We ran HISS on an O vacancy filled by one H in amorphous In-Ga-Zn oxide, In:Ga:Zn atomic ratio 5:1:3 (remark: a learned potential made the glass; not checked against measurements; leaves out levels buried in the valence band; some of its traps are shallow in r2SCAN, and may ionise in a larger cell) and found that its σ of the occupied KS defect level over sites, charge -1 is 0.29 eV.
We ran HSE06 ΔSCF on r2SCAN+rVV10 geometries on a Cl atom (in ClZr; bonded to Zr) of the adsorbed product of the step O-H* + (O)2ZrCl2* → (O)3ZrCl* + HCl (earlier: ZrCl4 binds at O-H and loses Cl as HCl, then the grafted group loses Cl as HCl to another O-H) on amorphous SiO2 bearing 4.1 OH groups per square nanometer (adsorption density 0.69 nm⁻²) (remark: not checked against measurements; one small patch, and a learned potential made the glass; the surface is metastable, as it has a lower form; the product may have lower forms) and found that its ΔBE(Cl 2p3/2) vs. Cl bonded to Zr in ZrCl4(g) is -0.92 eV.
When the reaction Zn* + 2 F* + Hdmae(g) → Zn vacancy + ZnF(dmae)(g) + HF(g) (dmae = 2-dimethylaminoethoxide) at a top Zn atom (originally bonded to 4 F and 1 O) on surface-fluorinated wurtzite ZnO(10-10), θ(F) = 11.9 nm⁻² (surface area of 1.34 nm² per cell) is calculated with r2SCAN+rVV10 (remark: this method missed its lab check on which materials etch; the surface is metastable, as it has a lower form), the net reaction energy per atom removed is 2.41 eV.
When a C atom (in C2H6N; bonded to 3 H and N; one of 2 alike) of the adsorbed product of the step SiMe3(NMe2) → SiMe3* + NMe2* on Mo(110), with half a layer of O in threefold hollows (2×1) (coverage 0.89 per nm²) is calculated with RPBE ΔSCF on r2SCAN+rVV10 geometries (remark: not checked against measurements; the product may have lower forms), the shift in carbon 1s binding energy, after adding the work function of the surface without adsorbate, from that of C bonded to 3 H and one N in N,N-dimethyltrimethylsilylamine vapour is -1.02 eV.
We ran r2SCAN molecular dynamics on one impact of a neutral 25 eV Ar atom on Si(100)-(2×1), with one H on each dimer atom (incident along the normal, aimed at a point 0.1 Å from the middle of the widest gap between the top atoms, on a line that passes 1.91 Å from Si 1.2 Å below the top and 0.15 Å from Si 2.5 Å below the top, slab at 0 K, depths below the host's highest atom, negative above it) (remark: the slab is thin for this impact; one trajectory, not a mean) and found that its instantaneous depth of the bombarding particle 1.2 fs into the trajectory is -2.77 Å, its instantaneous depth of the bombarding particle 7.1 fs into the trajectory is -2.12 Å, its instantaneous depth of the bombarding particle 13 fs into the trajectory is -1.47 Å, its instantaneous depth of the bombarding particle 19 fs into the trajectory is -0.82 Å, its instantaneous depth of the bombarding particle 25.1 fs into the trajectory is -0.17 Å and its instantaneous depth of the bombarding particle 31.6 fs into the trajectory is 0.47 Å.
When OCH3 adsorbed on hydroxylated α-Al2O3(0001), with 15.3 bridging OH per nm² (coverage 0.73 per nm², intact) is calculated with r2SCAN+rVV10, the deformation energy of the surface is 0.09 eV, the adsorbate contribution to the deformation energy is 0.03 eV, the adsorbate-slab interaction energy, excluding deformation energies is -0.64 eV, the adsorption energy contribution from nonlocal vdW correlation is -0.15 eV, the change in zero-point energy upon adsorption is 0.05 eV and the highest normal-mode wavenumber of the adsorbate in the harmonic approximation is 2978 cm^-1.
When the aqueous complexation reaction [Au(H2O)4]³⁺ + C3H2O4²⁻ = [Au(C3H3O4)(OH)(H2O)2]⁺ + H2O (ligand, in any protonation state: malonate) is calculated with ωB97M-V/SMD//B3LYP-D4 with 12 explicit outer waters plus a DLPNO-CCSD(T) correction found without them (remark: the same calculation in ωB97M-V/SMD missed its lab check; the method's mean absolute error on like measurements is 2.3 log units), the log stability constant (log₁₀ K) at 25 °C is 18.5.
When the reaction Ru(Me-amd)* → Ru(CH3NC(CH3)NCH2)* + H* on Ru/Si-terminated CsCl-type RuSi(110) (Me-amd: N,N'-dimethylacetamidinate) is calculated with harmonic transition-state theory on RPBE//rev-vdW-DF2, the base-10 logarithm of the forward reaction rate constant in s⁻¹ at 200 °C is 1.7, the base-10 logarithm of the forward reaction rate constant in s⁻¹ at 300 °C is 3.6, the base-10 logarithm of the forward reaction rate constant in s⁻¹ at 400 °C is 4.9 and the log10 of the site-normalized backward rate constant in s⁻¹ at unit coverages, 300 °C is 8.5.
When H2 adsorbed on a full inhibitor layer of bis(dimethylamino)dimethylsilane (bound by SiMe2(NMe2)2 → SiC6H17N2* + ½ H2; 0.7 per nm²) on bare Co(0001) (1.47 nm² cell) is calculated with r2SCAN+rVV10 (remark: includes a rearrangement of the surface), the shortest hydrogen–cobalt distance, from the molecule to the surface is 1.62 Å, the (d_ads − d_gas)/d_gas for the molecule's most stretched H-H bond is 18 % and the total Bader charge of the adsorbed molecule is -0.10 e.
When a single gas-phase pair of neutral Mn and I atoms (interaction energy as a fraction of the bare internuclear repulsion, lowest state identified) is calculated with scalar-relativistic r2SCAN (remark: not checked against measurements), the Coulomb screening factor for atoms 0.3 Å apart is 0.131, the Coulomb screening factor for atoms 0.35 Å apart is 0.103, the Coulomb screening factor for atoms 0.4 Å apart is 0.0828, the Coulomb screening factor for atoms 0.45 Å apart is 0.0673, the Coulomb screening factor for atoms 0.5 Å apart is 0.0541 and the Coulomb screening factor for atoms 0.6 Å apart is 0.0349.
We ran rev-vdW-DF2 on the band of the Si-H stretch of SiH bonded to two Cl and Si (one mode per cell) at the reacting site after the step SiH2Cl2(g) → SiHCl2* + H* (at the two atoms of one dimer (bare Si and bare Si)) on clean Si0.5Ge0.5(001)-2×1 (in-plane cell area of 2.5 nm²) (remark: the product may have lower forms) and found that its harmonic wavenumber is 2134 cm^-1.
When the dissociation of adsorbed SiH into adsorbed H and Si on Ru(0001) with 11.8 preadsorbed F atoms per nm² (in-plane cell area 1.02 nm²) is calculated with rev-vdW-DF2 (remark: this method missed its lab check on clean surfaces' barriers; an adsorbed state may be short-lived; only an estimate, as no saddle converged), the activation barrier relative to the adsorbed reactant is 0.70 eV.